compound  space group  functional  remark  piezoelectric stress coefficient (e15) [C/m²]  piezoelectric stress coefficient (e24) [C/m²]  piezoelectric stress coefficient (e31) [C/m²]  piezoelectric stress coefficient (e32) [C/m²]  piezoelectric stress coefficient (e33) [C/m²]
orthorhombic Sr2MgZrS5  Cmc2_1  r2SCAN meta-GGA  signs depend on the cell's orientation  0.41  0.17  0.21  0.47  0.89